First-principles data

crystal & space group & case & method & mean radial displacement of the defect's first coordination shell (positive outward) [Å] & largest displacement of a host atom [Å] \\
\hline
Ta2NbW3 & Cmmm & neutral Ta-on-Nb antisite, 36-atom cell & r²SCAN & 0.003 & 0.008 \\
ScAu$_{4}$Zn$_{3}$ & P4/mmm, No. 123 & neutral vacant Au site, 32 atoms/cell & r²SCAN & -0.075 & 0.357 \\